aqueous Si-O scission with HF₂⁻ as the etching species (Si(OH)F₂-OSiH₃ cluster for SiO₂), no further explicit waters, etchant at 1 mol/L, associative path
functional: ωB97M-V/SMD//B3LYP-D4
remark: this method missed its lab check; with so few waters the separated reactants lie too high, so the etchant seems too reactive
complexation free energy at 25 °C (reactant complex minus separated reactants): -4.8 kJ/mol
ΔG‡(TS1) vs. separated reactants (Si–F formation, 25 °C): 3.2 kJ/mol
Gibbs free energy of the intermediate (adduct) relative to the separated reactants at 25 °C: -24.1 kJ/mol
relative Gibbs energy of TS2 (Si-O cleavage and H transfer, 25 °C, separated reactants = 0): 22.9 kJ/mol
Gibbs free energy of the product complex relative to the separated reactants at 25 °C: -39.1 kJ/mol

β-Ga₂O₃, vacancy-Ti pair (v_Ga–Ti_Ga), charge 0, spin 1, on the Ga site with 4 O at a mean 1.84 Å and the Ga site with 4 O at a mean 1.84 Å, about C2h symmetry, nucleus: O with 4 Ga at 1.88 to 2.10 Å, 2.74 Å from the atom with the most spin, mean of 4 alike
functional: r²SCAN on HSE06 geometries
nuclear quadrupole coupling constant of ¹⁷O: -2.16 MHz
integrated spin magnetization in the atom's Voronoi volume: 0.031 electrons

alpha-quartz SiO2 (space group P3221), interstitial Ag, in its lowest form at each charge
functional: HSE
remark: not checked against measurements
change in charged-state formation energy at EF = VBM, q = +1, hydrostatic ΔV/V = -1.5%: 60 meV
change in charged-state formation energy at EF = VBM, q = +1, hydrostatic ΔV/V = +1.5%: -51 meV
ΔE_form (-2% biaxial strain, (001) plane, q = +1, EF at VBM): 192 meV
ΔE_form (+2% biaxial strain, (001) plane, q = +1, EF at VBM): -134 meV
formation enthalpy change of the defect in charge state +1 with uniaxial loading along [100] to -1% strain, preferred orientation, Fermi energy at the valence-band edge: 11 meV
formation enthalpy change of the defect in charge state +1 with uniaxial loading along [100] to +1% strain, preferred orientation, Fermi energy at the valence-band edge: -45 meV

the reaction CH2CH* → CH2C* + H* on Ir(111)
functional: r²SCAN+rVV10//rev-vdW-DF2
remark: not checked against measurements
reaction energy E_rxn, non-interacting separate adsorbates: -0.60 eV

transition state of the gas-phase ligand exchange Cu(acac)2 + AlH(CH3)2 → CuH(acac) + Al(acac)(CH3)2, doublet path, step 1 of 2; acac: acetylacetonate
functional: ωB97X-D3(BJ)
d(Al–O) for the bond formed by the reaction: 1.90 Å
Mayer bond order (MBO) of the Al–O bond created during the reaction: 0.50

free pair of neutral carbon and tungsten atoms, pair energy minus the sum of the isolated-atom energies, lowest state found
functional: scalar-relativistic LDA
remark: not checked against measurements
E_int at R = 0.5 Å: 669.5 eV
E_int at R = 0.6 Å: 370.1 eV
E_int at R = 0.7 Å: 209.9 eV

amorphous In-Zn oxide (In:Zn = 1:5), O vacancy (charge +1; the missing O was bonded to 4 Zn; nearest metals Zn at 1.8 Å, Zn at 1.9 Å, Zn at 2.0 Å, Zn at 2.5 Å and Zn at 3.2 Å)
functional: HSE
remark: not checked against measurements; a learned potential made the glass
E(q) − [E(q+1) + E(q−1)]/2 (positive means charge state q is never stable): 0.48 eV

Σ41 (443)[1-10] symmetric tilt grain boundary in bcc Mo
functional: LAK + Landauer transport
remark: the same calculation in r2SCAN missed its lab check
RA: 0.962 fΩ m²
mean reflection coefficient for electrons: 52.7 %
G/A (Landauer): 0.5479 ×10¹⁵ S/m²

gas-phase dissociative electron attachment e⁻ + AsH2(NEtMe) → AsH2⁻ + NEtMe
functional: r²SCAN-D4//ωB97X-D3(BJ)
remark: not checked against measurements
0 K thermochemical threshold energy: 0.82 eV

amorphous oxide with a metal composition of In:Ga:Zn = 5:1:3, 13 O atoms (those within 4 Å of the defect) at an O vacancy (charge +2; the missing O was bonded to 1 Ga and 2 Zn; nearest metals Zn at 2.4 Å, Ga at 2.5 Å, Zn at 2.7 Å, Zn at 3.0 Å and Zn at 3.4 Å)
functional: r²SCAN
remark: not checked against measurements; a learned potential made the glass; includes a lasting rearrangement of the glass; without the cell's charged background, about 0.2 eV higher per unit of positive charge
mean initial-state ΔEB(O 1s) relative to the same atoms with no defect: 0.07 eV

gaseous MoO2(OMe), name: methoxodioxomolybdenum
functional: PBE0-D3(BJ)//ωB97X-D3(BJ)
remark: not checked against measurements
vertical IP: 8.95 eV
adiabatic ionization energy: 8.60 eV
electron affinity (vertical): 1.47 eV
adiabatic electron affinity: 1.68 eV
anion vertical electron detachment energy (VEDE): 1.80 eV

gas-phase reaction SnCl3(OMe) → SnHCl3 + HCHO
functional: transition-state theory on ωB97M(2)//PBE0-D3(BJ)
remark: not checked against measurements
log10 of the first-order rate coefficient at the high-pressure limit, in s⁻¹, at 200 °C: -13.2
log10 of the first-order rate coefficient at the high-pressure limit, in s⁻¹, at 300 °C: -8.5
log10 of the first-order rate coefficient at the high-pressure limit, in s⁻¹, at 400 °C: -5.3